DFT (r2SCAN) predicts that GaAuSr₂ (P2₁/m) has a L* (CIELAB colour) of 75, an a* value of 7, a colour coordinate b* of 13 and a CIELAB chroma C* of 15.
DFT (r2SCAN) predicts that Cr₄CuSe₈ (F4̄3m) has a Cu 3d projected DOS at the Fermi level (states/eV per Cu atom) of 0.43, a Cr 3d projected DOS at the Fermi level (states/eV per Cr atom) of 0.38 and a Se 4p projected DOS at the Fermi level (states/eV per Se atom) of 0.40.
r²SCAN+U+rVV10 predicts that V₂InTl₃Cl₉ (C2/m) has a minimum vanadium–chlorine bond distance d_min of 2.35 Å, a minimum indium–chlorine bond distance d_min of 2.96 Å and a minimum thallium–chlorine bond distance d_min of 3.30 Å.
r²SCAN+rVV10 predicts that MgCu₂SbSe₄ (I4̄2m) has an interband imaginary permittivity ε″ at 3 eV of 8.5 and an interband imaginary permittivity ε″ at 5 eV of 6.6.
r²SCAN+rVV10 predicts that PuLi₂RbI₆ (R3) has a hull distance of 50 meV atom⁻¹, a cohesion energy of 3.07 eV/atom, a mass density of 4.80 g cm⁻³ and a formation energy E_f calculated with spin–orbit coupling (SOC) of -1.398 eV/atom.
DFT (r2SCAN) gives Pt₃Co₃Zr₂ (Pmmm) a ħω_p of 3.62 eV, a square root of the mean-square Fermi velocity of 5.11 ×10⁵ m/s, a ρ·λ of 21.7 ×10⁻¹⁶ Ω m², a ħω_p,min of 2.83 eV, an ω_p,max of 4.15 eV and a resistivity scaling figure of merit ρλ for the best axis of 16.0 ×10⁻¹⁶ Ω m².
DFT (r2SCAN) gives Pt2O3F2 (P-1) an average Bader volume of Pt of 12.5 Å^3, an average Bader volume of O of 10.5 Å^3 and an average Bader volume of F of 11.2 Å^3.
r²SCAN+rVV10 gives Zn₂Au₄Sr₂Ba₃ (P3̄m1) an interband imaginary permittivity ε″ at 3 eV of 2.9 and an interband imaginary permittivity ε″ at 5 eV of 5.0.
DFT (r2SCAN) predicts that RhPd5In2 (Pbam) has an average imaginary part of the interband relative permittivity (800–2500 nm) of 39.
DFT (r2SCAN) predicts that RuLu₃ (Pnma) has a bulk modulus of 73 GPa.
DFT (r2SCAN) predicts that In₄Co₅Fe (P4/mmm) has an interband imaginary permittivity ε″ at 0.5 eV of 27, an interband imaginary permittivity ε″ at 0.75 eV of 19, an interband imaginary permittivity ε″ at 1 eV of 21, an interband imaginary permittivity ε″ at 1.25 eV of 21, an interband imaginary permittivity ε″ at 1.5 eV of 22 and an interband imaginary permittivity ε″ at 2 eV of 21.
DFT (r2SCAN) predicts that CuPd₂W (R3m) has a D(E_F) with spin-orbit interaction of 0.77 per eV per atom.
DFT (r2SCAN) gives W₂InKO₈ (P3̄m1) a K 3p orbital occupancy per atom of 6.0, a VBM-referenced center of mass of the occupied K 3p partial DOS of -10.69 eV, an In 5s orbital occupancy per atom of 0.4, a VBM-referenced center of mass of the occupied In 5s partial DOS of -5.58 eV, an In 5p orbital occupancy per atom of 0.7 and a VBM-referenced center of mass of the occupied In 5p partial DOS of -3.80 eV.
DFT (r2SCAN) gives InZn₃Ag₄Sr₂ (P4̄m2) an E_form of -0.23 eV/atom.
DFT (r2SCAN) gives Al₈W₃ (C2/m) a bulk modulus of 164 GPa.
DFT (r2SCAN) predicts that FeSr₂N₂ (C2/m) has an electron mass parallel to the b-axis of 0.76 mₑ, an electron m* at 16° relative to [101] of 1.4 mₑ and an electron m* at 13° relative to [101̄] of 4.0 mₑ.
DFT (r2SCAN) predicts that Ca₆As₂ON (P4/mmm) has a real part of the relative permittivity at 633 nm of 3.8 and an Im(ε) at 633 nm of 0.39.
DFT (r2SCAN) predicts that Ba2PtSn (P21/m) has a minimum platinum–tin bond distance d_min of 2.71 Å and a minimum barium–platinum bond distance d_min of 3.14 Å.
r²SCAN shifted to the HSE06 gap gives Sm₂Se₃O₉ (P1̄) a zero-frequency electronic refractive index of 1.88, a high-frequency dielectric constant of 3.53, a refractive index at 589 nm of 1.91, a static electronic birefringence of 0.128, a birefringence at a wavelength of 589 nm of 0.137 and an Abbe's number of 38.
DFT (r2SCAN) predicts that SrCo2Ga (P63/mmc) has a bulk modulus of 73 GPa.
DFT (r2SCAN) gives Al₇AuBa₂ (P4̄m2) an interband imaginary permittivity ε″ at 3 eV of 16 and an interband imaginary permittivity ε″ at 5 eV of 4.8.
DFT (r2SCAN) predicts that Sn₂GaMgBa (I4̄m2) has a minimum gallium–tin bond distance d_min of 2.89 Å, a minimum magnesium–tin bond distance d_min of 2.89 Å and a minimum barium–tin bond distance d_min of 3.70 Å.
r²SCAN+rVV10 gives RbGdBeSe3 (Cmcm) a minimum beryllium–selenium bond distance d_min of 2.22 Å, a minimum gadolinium–selenium bond distance d_min of 2.83 Å and a minimum rubidium–selenium bond distance d_min of 3.44 Å.
DFT (r2SCAN) predicts that Ta2GaC (R-3m) has a small-sphere absorption in water over the 400–700 nm range of 14 μm²/μm³ and a small-sphere absorption in water over the 700–1350 nm range of 6.6 μm²/μm³.